* baddeleyite (zirconia), substitutional manganese on the zirconium site, charge -1, spin 2, about C1 symmetry, nucleus: Zr with 7 O at 2.05 to 2.28 Å, 3.13 Å from the atom with the most spin: HSE06 site spin magnetisation (Voronoi-cell integration) 0.004 electrons, s-projected spin magnetization within the atom's PAW sphere 0.002 electrons, d contribution to the site's PAW-sphere spin magnetisation 0.002 electrons
* diamond cubic silicon, complex of a substitutional germanium dopant and a copper interstitial defect, charge 0, spin 1/2, about C2v symmetry, nucleus: Si with 4 Si at 2.36 Å, 4.71 Å from the atom with the most spin, mean of 2 alike: r2SCAN on HSE06 geometries (remark: probably depends on the cell's size) site spin magnetisation (Voronoi-cell integration) 0.004 electrons
* diamond-cubic germanium, sulfur–vacancy pair, at the measured lattice, charge +1, spin 1/2, about Cs symmetry, nucleus: Ge with 4 Ge at 2.44 to 2.48 Å, 5.85 Å from the atom with the most spin, mean of 2 alike: PBEsol on HSE06 geometries (remark: probably depends on the cell's size; sensitive to the k-mesh) site spin magnetisation (Voronoi-cell integration) 0.032 electrons
* wurtzite GaN (P63mc), Fe on Ga's site next to interstitial N, charge +1, spin 5/2, about C1 symmetry, nucleus: Fe with 5 N at 1.90 to 2.03 Å, part of the defect and with the most spin: DD-PBE0 on HSE06 geometries (remark: a state with opposed spins is lower; not HSE06's ground state) site spin magnetisation (Voronoi-cell integration) 3.623 electrons
* 4H-SiC (P63mc), C on Si's site next to Si on C's site, 4H polytype, charge +1, spin 1/2, on the hexagonal site of C and the quasi-cubic site of Si, about Cs symmetry, nucleus: Si with 3 C at 1.86 to 1.87 Å and 1 Si at 2.21 Å, 2.21 Å from the atom with the most spin: HSE06 site spin magnetisation (Voronoi-cell integration) 0.002 electrons, s-projected spin magnetization within the atom's PAW sphere -0.001 electrons, site-projected net spin of p character (PAW sphere) -0.003 electrons, d contribution to the site's PAW-sphere spin magnetisation 0.003 electrons
* m-hafnium oxide, complex of substitutional aluminum on the hafnium site and a copper interstitial defect, charge +3, spin 1/2, about C1 symmetry, nucleus: Cu with 5 O at 1.80 to 2.36 Å, 1 Al at 2.53 Å and 1 Hf at 2.68 Å, part of the defect, 3.24 Å from the atom with the most spin: PBEsol on HSE06 geometries site spin magnetisation (Voronoi-cell integration) 0.004 electrons
* hexagonal lanthanum oxide, complex of substitutional fluorine on the oxygen site and an oxygen-site vacancy, charge -3, spin 1, on the O site with 6 La at a mean 2.73 Å and the O site with 4 La at a mean 2.39 Å, about C1 symmetry, nucleus: La with 6 O at 2.41 to 3.16 Å, 3.75 Å from the atom with the most spin: r2SCAN on HSE06 geometries (remark: the ground state is unsure) site spin magnetisation (Voronoi-cell integration) 0.241 electrons
* ordered Hf0.5Zr0.5O2 (Pc, no. 7), complex of substitutional fluorine on the oxygen site and substitutional lanthanum on the hafnium site, polar orthorhombic phase, Hf and Zr in alternate (001) planes, charge -1, spin 1/2, on the O site with 1 Hf and 2 Zr at a mean 2.11 Å, about C1 symmetry, nucleus: F with 2 Zr at 2.16 to 2.19 Å and 1 La at 2.44 Å, part of the defect, 2.16 Å from the atom with the most spin: r2SCAN on HSE06 geometries site spin magnetisation (Voronoi-cell integration) 0.012 electrons
* β-gallium oxide, complex of substitutional iron on the gallium site and substitutional lithium on the gallium site, charge +1, spin 3, on the Ga site with 4 O at a mean 1.84 Å and the Ga site with 6 O at a mean 2.00 Å, about C1 symmetry, nucleus: Ga with 4 O at 1.82 to 1.90 Å, 5.42 Å from the atom with the most spin: PBEsol on HSE06 geometries (remark: not a gapped ground state in this method) site spin magnetisation (Voronoi-cell integration) -0.005 electrons
* wurtzite AlN (P63mc), Pt on Al's site, charge -1, spin 1, about Cs symmetry, nucleus: Pt with 4 N at 2.11 to 2.17 Å, part of the defect and with the most spin: r2SCAN on HSE06 geometries site spin magnetisation (Voronoi-cell integration) 1.095 electrons
* bixbyite In2O3 (Ia-3), Co on In's site, charge -1, spin 3/2, on the In site with 6 O at a mean 2.19 Å, about C2 symmetry, nucleus: In with 6 O at 2.15 to 2.24 Å, 3.32 Å from the atom with the most spin, mean of 2 alike: HSE06 site spin magnetisation (Voronoi-cell integration) -0.001 electrons, s-projected spin magnetization within the atom's PAW sphere -0.001 electrons
* ZB gallium arsenide, cobalt interstitial defect, charge +1, spin 1, about Td symmetry, nucleus: Co with 4 Ga at 2.57 Å and 6 As at 2.83 Å, part of the defect and with the most spin: HSE06 site spin magnetisation (Voronoi-cell integration) 1.897 electrons, s-projected spin magnetization within the atom's PAW sphere 0.010 electrons, site-projected net spin of p character (PAW sphere) 0.008 electrons, d contribution to the site's PAW-sphere spin magnetisation 1.873 electrons